Computed values

tetragonal Ta₂RuPt (I4/mmm) by MACE-MPA-0 (machine-learned potential) -> atomic volume 16.3 Å^3/atom
B4As3P (P-43m) by r2SCAN -> atomic volume 13.2 Å^3/atom
trigonal SrMgAg₂Zn₂ (P3̄m1) by r2SCAN -> atomic volume 21.7 Å^3/atom
orthorhombic Y₄BSe₂S (Cmmm) by r2SCAN+SOC -> atomic volume 22.5 Å^3/atom